Calculated properties

Sc3Tl (Pm-3m, #221), (100) surface / r²SCAN (remark: on the Sc side of (100), next to Sc) / Ea(NH3* dissociation, r2SCAN) 0.79 eV / r²SCAN co-adsorption energy of adjacent NH3 fragments -2.83 eV / DFT-r2SCAN transition-state energy for bond cleavage in NH3 -0.153 eV
B2 ScPd, (110) surface / GGA-PBEsol / surface energy per unit area 1.3 J m⁻²